DFT results

Formula; Symmetry; Case; Method; dNN(Nb–O) at q = +1 [Å]; Nb displacement from the ideal lattice site, charge state +1 [Å]; dNN(Nb–O) at q = 0 [Å]; Nb displacement from the ideal lattice site, charge state 0 [Å]
rhombohedral BaTiO3; R3m; Nb on Ti's site; r²SCAN; 1.94; 0.08; 1.95; 0.10